Simulation summary

We ran r2SCAN+rVV10 shifted to the HSE06 gap on BaGa2Sb2 (Pnma) and found that its refractive index at 589 nm (along a) is 5.08, its refractive index at 589 nm (along b) is 4.89 and its refractive index at 589 nm (along c) is 4.63.
We ran r2SCAN+rVV10 shifted to the HSE06 gap on Ba1 Cl4 Zn1 (Pnna, orthorhombic) and found that its refractive index at 589 nm (along a) is 1.76, its refractive index at 589 nm (along b) is 1.75 and its refractive index at 589 nm (along c) is 1.74.
When Bi1 K3 Np2 Se6 (C2/m, monoclinic) is calculated with r2SCAN+rVV10 shifted to the HSE06 gap, the refractive index at 589 nm (nearly perpendicular to the ab plane) is 2.42, the refractive index at 589 nm (along b) is 2.68 and the refractive index at 589 nm (at 4° from a) is 2.89.
When F1 O6 S1 Tc1 (P2<sub>1</sub>/c, monoclinic) is calculated with r2SCAN+rVV10 shifted to the HSE06 gap, the refractive index at 589 nm (nearly perpendicular to the bc plane) is 1.80, the refractive index at 589 nm (along b) is 2.04 and the refractive index at 589 nm (at 9° from c) is 2.13.
When Li2SnSe3·7H2O (P-1) is calculated with r2SCAN+rVV10 shifted to the HSE06 gap, the refractive index at 589 nm (at 42° from a) is 1.89, the refractive index at 589 nm (at 40° from c) is 2.01 and the refractive index at 589 nm (at 43° from b) is 2.13.
We ran r2SCAN+rVV10 shifted to the HSE06 gap on NaH4I (Immm) and found that its refractive index at 589 nm (along a) is 1.59, its refractive index at 589 nm (along b) is 1.62 and its refractive index at 589 nm (along c) is 1.52.
We ran r2SCAN+rVV10 shifted to the HSE06 gap on C<sub>13</sub>H<sub>12</sub>ClN<sub>3</sub>O<sub>4</sub> (C2/c, monoclinic) and found that its refractive index at 589 nm (along c) is 1.57, its refractive index at 589 nm (along b) is 1.93 and its refractive index at 589 nm (perpendicular to the bc plane) is 3.18.
When Ca2 Fe1 O8 Ta2 (C2/c, monoclinic) is calculated with r2SCAN+U shifted to the HSE06 gap, the refractive index at 589 nm (at 17° from a) is 2.05, the refractive index at 589 nm (along b) is 2.09 and the refractive index at 589 nm (at 19° from c) is 2.11.
We ran r2SCAN+U+rVV10 shifted to the HSE06 gap on KAg2VBr6 (P1) and found that its refractive index at 589 nm (at 52° from c) is 1.95, its refractive index at 589 nm (at 26° from a) is 2.08 and its refractive index at 589 nm (at 18° from b) is 2.17.
We ran r2SCAN+rVV10 shifted to the HSE06 gap on C5H3N3O2 (P21/c) and found that its refractive index at 589 nm (at 63° from a) is 1.48, its refractive index at 589 nm (along b) is 1.98 and its refractive index at 589 nm (at 21° from c) is 2.08.
When C<sub>8</sub>H<sub>4</sub>Cl<sub>2</sub>N<sub>2</sub> (C2/c, monoclinic) is calculated with r2SCAN+rVV10 shifted to the HSE06 gap, the refractive index at 589 nm (at 28° from a) is 1.56, the refractive index at 589 nm (at 33° from c) is 2.00 and the refractive index at 589 nm (along b) is 2.46.
When Ag2 F2 O5 P2 (C2/c, monoclinic) is calculated with r2SCAN+rVV10 shifted to the HSE06 gap, the refractive index at 589 nm (along b) is 1.66, the refractive index at 589 nm (at 38° from a) is 1.66 and the refractive index at 589 nm (at 37° from c) is 1.72.